Calculated properties

AgGaTe2 in I-42d, gap: HSE06, wavelength: 589, thickness: 500 by r²SCAN+rVV10 with independent particles and HSE06's gap → electronic permittivity by independent particles 9.23; vs experiment: electronic permittivity = 11.86 (in the basal plane, 300 K)